Computed values

GGA-PBEsol predicts that diffusion of the Si self-interstitial along the Σ11 (113)[1-10] symmetric tilt grain boundary in fluorite NiSi2 (remark: not checked against measurements; the defect's lowest form includes an antisite, and might come apart) has a segregation energy of the defect from the NiSi₂ lattice interior (negative = trapped at the boundary) of -3.06 eV.